compound & system & functional & result \\
\hline
second transition state in the aqueous cleavage of the Si-N bond of Si(NHSiH3)F2-NHSiH3 (a cluster model of silicon nitride) by two HF & 3 further explicit waters, etchant at 1 mol/L, its parts already together, associative path; at this point: H transfer & ωB97M-V/SMD//B3LYP-D4 & Si-N Wiberg bond order (bond to the leaving group) 0.63; intrinsic atomic orbital charge on the central Si 1.91 e; intrinsic atomic orbital charge on the leaving N -1.09 e \\
the fifth transition state in the aqueous cleavage of the Si-N bond of SiF2-NH in the ring SiF2NH(SiH2NH)3 (a cluster model of silicon nitride) by water (helped by H3PO4) & 3 further explicit waters, etchant at 1 mol/L, associative path; at this point: 2 H transfers & ωB97M-V/SMD//B3LYP-D4 & Si-N Wiberg bond order (bond to the leaving group) 0.48; intrinsic atomic orbital charge on the central Si 1.85 e; intrinsic atomic orbital charge on the leaving N -0.94 e \\
second saddle point for aqueous scission of the Si-N bond in Si(NH2)2(OH)-N(SiH3)2 by H3PO4 in the presence of H3O⁺ (silicon nitride cluster model) & 3 further explicit waters, etchant at 1 mol/L, its parts already together, associative path; at this point: H transfer & ωB97M-V/SMD//B3LYP-D4 & Si-N Wiberg bond order (bond to the leaving group) 0.74; intrinsic atomic orbital charge on the central Si 1.77 e; intrinsic atomic orbital charge on the leaving N -1.33 e \\
intermediate of H3PO4-mediated Si-N bond scission in Si(NH2)3-NH2 (silicon nitride cluster model) in aqueous solution & 6 further explicit waters, etchant at 1 mol/L, associative path; at this point: adduct & ωB97M-V/SMD//B3LYP-D4 & Si-N Wiberg bond order (bond to the leaving group) 0.48; intrinsic atomic orbital charge on the central Si 1.74 e; intrinsic atomic orbital charge on the leaving N -0.77 e; Si-O Wiberg bond order (new bond) 0.63 \\